Calculated properties

At the r2SCAN level, an O vacancy with added S near the interface of amorphous Al2O3 on amorphous In3GaZn2O8 (0.4 Å into the amorphous Al2O3 from interface 1) (remark: one site in one model; a metastable level in HSE06; the same calculation in HSE06 missed its lab check) shows a thermodynamic transition level ε(+2/+1) relative to the valence band maximum of amorphous In3GaZn2O8 of 1.09 eV and a thermodynamic transition level ε(+1/0) relative to the valence band maximum of amorphous In3GaZn2O8 of 0.62 eV. According to HSE06, an O vacancy near the interface of amorphous HfO2 on amorphous In3GaZn2O8 (0.7 Å into the amorphous In3GaZn2O8 from interface 2, at a site bonded to 1 Hf + 3 In) (remark: one site in one model; a metastable level; the glass itself may hold the carrier; this method missed its lab check) has a thermodynamic transition level ε(+1/0) relative to the valence band maximum of amorphous In3GaZn2O8 of 2.10 eV, an E_CBM(a-In3GaZn2O8) − ε(+1/0) of 0.16 eV, a thermodynamic transition level ε(+1/0) relative to the valence band maximum of amorphous HfO2 of 2.09 eV and an E_CBM(a-HfO2) − ε(+1/0) of 3.46 eV.